Simulation summary

Al6RuSi2 (No. 189)
functional: WC
remark: doubtful: it includes the strain energy of another functional's geometry
heat of formation: -0.21 eV/atom

AgMg5CaSr (No. 6)
functional: PET-OMat-S (machine-learned potential)
heat of formation: -0.09 eV/atom

Pt2RuNb (No. 123)
functional: r2SCAN
heat of formation: -0.58 eV/atom

V5Ba5O14 (No. 164)
functional: LDA
remark: doubtful: it includes the strain energy of another functional's geometry
heat of formation: -3.02 eV/atom

SnPd5Se2 (No. 139), sheet, 1-layer slab
functional: HSE06+D3(BJ)
remark: doubtful: it includes the strain energy of another functional's geometry
heat of formation: -0.39 eV/atom

Cd4ZnS4Se (No. 1)
functional: BEEF-vdW
remark: doubtful: it includes the strain energy of another functional's geometry
heat of formation: -0.69 eV/atom

Ta3Mo (C2/m)
functional: HSE06
remark: doubtful: it includes the strain energy of another functional's geometry
heat of formation: -0.11 eV/atom

LaLu2AlO6 (Pmn21)
functional: PBEsol
heat of formation: -3.23 eV/atom

CrHfS2Te2 (No. 10), sheet, 1-layer slab
functional: PBEsol
remark: doubtful: it includes the strain energy of another functional's geometry
heat of formation: -0.74 eV/atom

SnNiCoSb (No. 51)
functional: r2SCAN
heat of formation: -0.10 eV/atom

GaB3N3P (No. 156)
functional: WC
remark: doubtful: it includes the strain energy of another functional's geometry
heat of formation: -0.37 eV/atom

Zr4BTe4 (No. 12)
functional: r2SCAN
remark: doubtful: it includes the strain energy of another functional's geometry
heat of formation: -1.04 eV/atom

Al2Ga6As7Sb (No. 8)
functional: r2SCAN
heat of formation: -0.44 eV/atom

RbKZrCl6 (I-4)
functional: r2SCAN
heat of formation: -2.27 eV/atom

Bi2Sr2Ba2S (No. 139)
functional: PBEsol
heat of formation: -1.29 eV/atom

Ta3Mo3C4N2 (P2)
functional: optB88-vdW
remark: doubtful: it includes the strain energy of another functional's geometry
heat of formation: -0.58 eV/atom